First-principles data

Within r²SCAN+rVV10, wurtzite-structure AlN containing 12.5 at.% magnesium and 4.17 at.% molybdenum relative to total cations (σ = 0, single SQS configuration, Al₄₀Mg₆Mo₂N₄₈) is found to have a volumetric mass density of 3.356 g/cm3, an effective frequency of polar phonons polarized perpendicular to c of 626 cm^-1 and an effective polar phonon frequency for E ∥ c of 549 cm^-1.